{"compound": "SnTe", "space_group": "Pm-3m", "method": "r²SCAN+rVV10", "unscreened plasma energy of the conduction electrons [eV]": 6.77, "position of the lowest plasmon resonance [eV]": 15.55, "solar absorptance of an opaque sample [%]": 37, "daylight transmittance of a 10 nm film [%]": 14, "absorptive part ε2 of the interband dielectric function averaged from 800 to 2500 nm": 16}
{"compound": "Pd4Sr3Sb4", "space_group": "Immm", "method": "r²SCAN+rVV10", "unscreened plasma energy of the conduction electrons [eV]": 3.42, "unscreened plasma energy (minimum over polarisation directions) [eV]": 2.42, "position of the lowest plasmon resonance [eV]": 12.91, "Q_LSP (−ε′/ε″) at 633 nm": 0.20, "solar absorptance of an opaque sample [%]": 52, "daylight transmittance of a 10 nm film [%]": 52}
{"compound": "Cu4Ca2GeP3", "space_group": "P-4m2", "method": "r²SCAN", "unscreened plasma energy of the conduction electrons [eV]": 3.43, "unscreened plasma energy (minimum over polarisation directions) [eV]": 1.86, "position of the lowest plasmon resonance [eV]": 16.25, "solar absorptance of an opaque sample [%]": 50, "daylight transmittance of a 10 nm film [%]": 47, "hyperbolic window width [eV]": 0.00}
{"compound": "AlVNbTi", "space_group": "F-43m", "method": "r²SCAN", "unscreened plasma energy of the conduction electrons [eV]": 3.21, "position of the lowest plasmon resonance [eV]": 18.04, "solar absorptance of an opaque sample [%]": 44, "daylight transmittance of a 10 nm film [%]": 16, "absorptive part ε2 of the interband dielectric function averaged from 800 to 2500 nm": 25}
{"compound": "Ag5PTe2Se4", "space_group": "Amm2", "method": "r²SCAN+rVV10", "unscreened plasma energy of the conduction electrons [eV]": 2.35, "unscreened plasma energy (minimum over polarisation directions) [eV]": 0.81, "position of the lowest plasmon resonance [eV]": 14.60, "threshold photon energy ħω_ib for interband absorption [eV]": 0.47, "solar absorptance of an opaque sample [%]": 66, "daylight transmittance of a 10 nm film [%]": 44}
{"compound": "Al11S16", "space_group": "P-4m2", "method": "r²SCAN", "unscreened plasma energy of the conduction electrons [eV]": 2.23, "unscreened plasma energy (minimum over polarisation directions) [eV]": 2.00, "position of the lowest plasmon resonance [eV]": 1.05, "photon-energy span of the clear window above the plasmon [eV]": 3.39, "solar absorptance of an opaque sample [%]": 80, "daylight transmittance of a 10 nm film [%]": 93}
{"compound": "Zn5Pd2RhMg2", "space_group": "P4/mbm", "method": "r²SCAN", "unscreened plasma energy of the conduction electrons [eV]": 4.83, "unscreened plasma energy (minimum over polarisation directions) [eV]": 4.20, "position of the lowest plasmon resonance [eV]": 12.76, "Q_LSP (−ε′/ε″) at 633 nm": 0.02, "solar absorptance of an opaque sample [%]": 37, "daylight transmittance of a 10 nm film [%]": 24}
{"compound": "In2CuBaGe", "space_group": "I4mm", "method": "r²SCAN", "unscreened plasma energy of the conduction electrons [eV]": 4.23, "unscreened plasma energy (minimum over polarisation directions) [eV]": 2.50, "position of the lowest plasmon resonance [eV]": 11.79, "solar absorptance of an opaque sample [%]": 43, "daylight transmittance of a 10 nm film [%]": 18, "hyperbolic window width [eV]": 0.10}
{"compound": "Ir2MgGe", "space_group": "P4/mmm", "method": "r²SCAN", "unscreened plasma energy of the conduction electrons [eV]": 4.29, "unscreened plasma energy (minimum over polarisation directions) [eV]": 4.03, "position of the lowest plasmon resonance [eV]": 19.90, "solar absorptance of an opaque sample [%]": 45, "daylight transmittance of a 10 nm film [%]": 26, "hyperbolic window width [eV]": 0.00}
{"compound": "Ag4RhMg5", "space_group": "P4/mmm", "method": "r²SCAN", "unscreened plasma energy of the conduction electrons [eV]": 6.76, "unscreened plasma energy (minimum over polarisation directions) [eV]": 6.48, "position of the lowest plasmon resonance [eV]": 8.00, "Q_LSP (−ε′/ε″) at 633 nm": 0.93, "solar absorptance of an opaque sample [%]": 21, "daylight transmittance of a 10 nm film [%]": 27}
{"compound": "Ti3CSe", "space_group": "Cmcm", "method": "r²SCAN", "unscreened plasma energy of the conduction electrons [eV]": 2.47, "unscreened plasma energy (minimum over polarisation directions) [eV]": 1.99, "position of the lowest plasmon resonance [eV]": 20.53, "Q_LSP (−ε′/ε″) at 633 nm": 0.11, "solar absorptance of an opaque sample [%]": 43, "daylight transmittance of a 10 nm film [%]": 30}
{"compound": "Ca2In3Ga2", "space_group": "C2/m", "method": "r²SCAN", "unscreened plasma energy of the conduction electrons [eV]": 5.12, "unscreened plasma energy (minimum over polarisation directions) [eV]": 3.94, "position of the lowest plasmon resonance [eV]": 11.93, "Q_LSP (−ε′/ε″) at 633 nm": 0.53, "solar absorptance of an opaque sample [%]": 32, "daylight transmittance of a 10 nm film [%]": 19}
{"compound": "Zn3RuSc4", "space_group": "P4/mmm", "method": "r²SCAN", "unscreened plasma energy of the conduction electrons [eV]": 4.71, "unscreened plasma energy (minimum over polarisation directions) [eV]": 4.65, "position of the lowest plasmon resonance [eV]": 13.29, "solar absorptance of an opaque sample [%]": 47, "daylight transmittance of a 10 nm film [%]": 31, "hyperbolic window width [eV]": 0.00}
{"compound": "Pt5Pd4Rh", "space_group": "P4/mmm", "method": "r²SCAN", "unscreened plasma energy of the conduction electrons [eV]": 6.62, "unscreened plasma energy (minimum over polarisation directions) [eV]": 5.79, "Q_LSP (−ε′/ε″) at 633 nm": 1.1, "solar absorptance of an opaque sample [%]": 21, "daylight transmittance of a 10 nm film [%]": 18, "hyperbolic window width [eV]": 0.00}
{"compound": "In17Sr2", "space_group": "R-3m", "method": "r²SCAN", "unscreened plasma energy of the conduction electrons [eV]": 4.42, "position of the lowest plasmon resonance [eV]": 11.08, "Q_LSP (−ε′/ε″) at 633 nm": 1.3, "solar absorptance of an opaque sample [%]": 18, "daylight transmittance of a 10 nm film [%]": 18, "hyperbolic window width [eV]": 0.00}
{"compound": "ZrPd6Au5", "space_group": "Cmmm", "method": "r²SCAN", "unscreened plasma energy of the conduction electrons [eV]": 4.60, "unscreened plasma energy (minimum over polarisation directions) [eV]": 4.42, "Q_LSP (−ε′/ε″) at 633 nm": 0.03, "solar absorptance of an opaque sample [%]": 38, "daylight transmittance of a 10 nm film [%]": 18, "hyperbolic window width [eV]": 0.00}
{"compound": "CaC6", "space_group": "R-3m", "method": "r²SCAN", "unscreened plasma energy of the conduction electrons [eV]": 6.05, "unscreened plasma energy (minimum over polarisation directions) [eV]": 3.38, "position of the lowest plasmon resonance [eV]": 3.81, "photon-energy span of the clear window above the plasmon [eV]": 0.00, "Q_LSP (−ε′/ε″) at 633 nm": 3.3, "solar absorptance of an opaque sample [%]": 29}
{"compound": "Ga5Ag2", "space_group": "C2/m", "method": "r²SCAN", "unscreened plasma energy of the conduction electrons [eV]": 7.75, "unscreened plasma energy (minimum over polarisation directions) [eV]": 7.38, "position of the lowest plasmon resonance [eV]": 13.08, "Q_LSP (−ε′/ε″) at 633 nm": 1.0, "solar absorptance of an opaque sample [%]": 19, "daylight transmittance of a 10 nm film [%]": 13}
{"compound": "InAg6O8Cl", "space_group": "Fm-3m", "method": "r²SCAN", "unscreened plasma energy of the conduction electrons [eV]": 1.86, "position of the lowest plasmon resonance [eV]": 9.52, "solar absorptance of an opaque sample [%]": 67, "daylight transmittance of a 10 nm film [%]": 49, "absorptive part ε2 of the interband dielectric function averaged from 800 to 2500 nm": 5.5}
{"compound": "La2Zn4Al3Ge", "space_group": "P-4m2", "method": "r²SCAN", "unscreened plasma energy of the conduction electrons [eV]": 3.69, "unscreened plasma energy (minimum over polarisation directions) [eV]": 2.71, "position of the lowest plasmon resonance [eV]": 13.32, "Q_LSP (−ε′/ε″) at 633 nm": 0.10, "solar absorptance of an opaque sample [%]": 38, "daylight transmittance of a 10 nm film [%]": 18}
{"compound": "ZnCu2Ni", "space_group": "I-4m2", "method": "r²SCAN", "unscreened plasma energy of the conduction electrons [eV]": 6.83, "unscreened plasma energy (minimum over polarisation directions) [eV]": 6.11, "position of the lowest plasmon resonance [eV]": 10.67, "Q_LSP (−ε′/ε″) at 633 nm": 0.37, "solar absorptance of an opaque sample [%]": 31, "daylight transmittance of a 10 nm film [%]": 23}
{"compound": "Cu3Sn", "space_group": "I4/mmm", "method": "r²SCAN", "unscreened plasma energy of the conduction electrons [eV]": 7.63, "unscreened plasma energy (minimum over polarisation directions) [eV]": 7.49, "position of the lowest plasmon resonance [eV]": 15.83, "Q_LSP (−ε′/ε″) at 633 nm": 1.0, "solar absorptance of an opaque sample [%]": 25, "daylight transmittance of a 10 nm film [%]": 30}
{"compound": "LaAgZn11", "space_group": "C2/m", "method": "r²SCAN", "unscreened plasma energy of the conduction electrons [eV]": 5.31, "unscreened plasma energy (minimum over polarisation directions) [eV]": 4.41, "position of the lowest plasmon resonance [eV]": 12.04, "Q_LSP (−ε′/ε″) at 633 nm": 0.39, "solar absorptance of an opaque sample [%]": 29, "daylight transmittance of a 10 nm film [%]": 13}
{"compound": "SnAgNa2Cl6", "space_group": "R3", "method": "r²SCAN+rVV10", "unscreened plasma energy of the conduction electrons [eV]": 1.62, "unscreened plasma energy (minimum over polarisation directions) [eV]": 1.43, "position of the lowest plasmon resonance [eV]": 0.93, "threshold photon energy ħω_ib for interband absorption [eV]": 1.54, "photon-energy span of the clear window above the plasmon [eV]": 0.60, "solar absorptance of an opaque sample [%]": 86}
{"compound": "IrRu4Ti5", "space_group": "P4/mmm", "method": "r²SCAN", "unscreened plasma energy of the conduction electrons [eV]": 3.92, "unscreened plasma energy (minimum over polarisation directions) [eV]": 3.53, "position of the lowest plasmon resonance [eV]": 10.97, "solar absorptance of an opaque sample [%]": 44, "daylight transmittance of a 10 nm film [%]": 12, "hyperbolic window width [eV]": 0.00}
{"compound": "MoV2", "space_group": "I4/mmm", "method": "r²SCAN", "unscreened plasma energy of the conduction electrons [eV]": 6.94, "unscreened plasma energy (minimum over polarisation directions) [eV]": 6.27, "position of the lowest plasmon resonance [eV]": 11.17, "Q_LSP (−ε′/ε″) at 633 nm": 0.06, "solar absorptance of an opaque sample [%]": 33, "daylight transmittance of a 10 nm film [%]": 15}
{"compound": "Cu2Y5Sb", "space_group": "I4/mcm", "method": "r²SCAN", "unscreened plasma energy of the conduction electrons [eV]": 2.15, "unscreened plasma energy (minimum over polarisation directions) [eV]": 2.03, "position of the lowest plasmon resonance [eV]": 13.26, "Q_LSP (−ε′/ε″) at 633 nm": 0.39, "solar absorptance of an opaque sample [%]": 45, "daylight transmittance of a 10 nm film [%]": 44}
{"compound": "GaAu3Cu12", "space_group": "P4/mmm", "method": "r²SCAN", "unscreened plasma energy of the conduction electrons [eV]": 7.72, "unscreened plasma energy (minimum over polarisation directions) [eV]": 7.63, "Q_LSP (−ε′/ε″) at 633 nm": 1.5, "solar absorptance of an opaque sample [%]": 21, "daylight transmittance of a 10 nm film [%]": 40, "hyperbolic window width [eV]": 0.00}
{"compound": "YZr4Rh5", "space_group": "P4/mmm", "method": "r²SCAN", "unscreened plasma energy of the conduction electrons [eV]": 4.85, "unscreened plasma energy (minimum over polarisation directions) [eV]": 2.81, "position of the lowest plasmon resonance [eV]": 11.47, "Q_LSP (−ε′/ε″) at 633 nm": 0.15, "solar absorptance of an opaque sample [%]": 42, "daylight transmittance of a 10 nm film [%]": 39}
{"compound": "Zn3Cu2Ir2", "space_group": "P-1", "method": "r²SCAN", "unscreened plasma energy of the conduction electrons [eV]": 4.53, "unscreened plasma energy (minimum over polarisation directions) [eV]": 3.84, "position of the lowest plasmon resonance [eV]": 16.31, "Q_LSP (−ε′/ε″) at 633 nm": 0.18, "solar absorptance of an opaque sample [%]": 38, "daylight transmittance of a 10 nm film [%]": 24}
{"compound": "ZnSc2Y", "space_group": "Immm", "method": "r²SCAN", "unscreened plasma energy of the conduction electrons [eV]": 2.81, "unscreened plasma energy (minimum over polarisation directions) [eV]": 2.38, "position of the lowest plasmon resonance [eV]": 12.85, "solar absorptance of an opaque sample [%]": 45, "daylight transmittance of a 10 nm film [%]": 29, "hyperbolic window width [eV]": 0.00}
{"compound": "Ti2ZrSc3N6", "space_group": "C2/m", "method": "r²SCAN", "unscreened plasma energy of the conduction electrons [eV]": 5.55, "unscreened plasma energy (minimum over polarisation directions) [eV]": 5.38, "position of the lowest plasmon resonance [eV]": 2.05, "photon-energy span of the clear window above the plasmon [eV]": 0.00, "Q_LSP (−ε′/ε″) at 633 nm": 0.55, "solar absorptance of an opaque sample [%]": 43}